SiHCl2 adsorbed on Co/Si-terminated CoSi(100) precovered with 3.2 Me-amd per nm², 1.56 nm² cell, Me-amd: N,N'-dimethylacetamidinate by rev-vdW-DF2 (remark: the layer has a lower arrangement that the search missed) => q_ads (Bader) -0.40 e, adsorption-induced work function change 0.55 eV, ω_max of the adsorbate (harmonic) 1996 cm-1
CHOH(ads) on F-precovered Mo(321) with an F areal density of 10.8 × 10^14 cm⁻², A = 1.11 nm² by rev-vdW-DF2 => q_ads (Bader) -0.53 e, adsorption-induced work function change -0.10 eV, ω_max of the adsorbate (harmonic) 3591 cm-1
CH3CH2CHC* on Ir(100) by rev-vdW-DF2 => q_ads (Bader) -0.34 e, adsorption-induced work function shift Δφ for a surface area of 1.19 nm² per adsorbate -0.56 eV, ω_max of the adsorbate (harmonic) 3018 cm-1
HCOO(ads) on O-precovered Ru(0001) with an O areal density of 9.8 × 10^14 cm⁻², A = 1.02 nm² by rev-vdW-DF2 => q_ads (Bader) -0.49 e, adsorption-induced work function change -0.36 eV, ω_max of the adsorbate (harmonic) 2985 cm-1
COOH adsorbed on a (111) rhodium surface already carrying 1.3 acetylacetonate groups per square nanometer, 1.57 nm² cell, acac: acetylacetonate by rev-vdW-DF2 => q_ads (Bader) -0.24 e, adsorption-induced work function change 0.11 eV, ω_max of the adsorbate (harmonic) 3130 cm-1
Ru/Si-terminated CsCl-type RuSi(110) precovered with 14.4 Si per nm², with C2 adsorbed, A = 0.97 nm² by rev-vdW-DF2 => q_ads (Bader) -2.83 e, adsorption-induced work function change 0.06 eV, ω_max of the adsorbate (harmonic) 1305 cm-1
H(ads) on tetragonal WSi2(112) with Si termination and 7.2 O(ads) per nm² already present, A = 1.24 nm² by rev-vdW-DF2 (remark: the surface itself rearranges; the layer rearranges into a lower form than its reference; the search may have missed a lower arrangement of the layer; may include a further rebuilding of the surface) => q_ads (Bader) -0.60 e, adsorption-induced work function change 0.11 eV, ω_max of the adsorbate (harmonic) 2071 cm-1
SiMe3(NHSiMe3) adsorbed on fluorinated bixbyite Y2O3(111), with 3.1 bridging F per nm², non-dissociative adsorption, θ = 0.52 nm⁻² by r²SCAN+rVV10 => adsorbate net charge from Bader analysis 0.00 e, vacuum level shift ΔE_vac due to adsorption -0.37 eV